InGa2CrS6 (C2/c) by DFT (r2SCAN) -> average on-site IFC (In) 125 N/m, average on-site IFC (Ga) 178 N/m, average on-site IFC (Cr) 168 N/m, average on-site IFC (S) 145 N/m